trigonal cesium scandium magnesium fluoride CsScMgF₆ (P312, #149) / r²SCAN / formation enthalpy: -3.87 eV/atom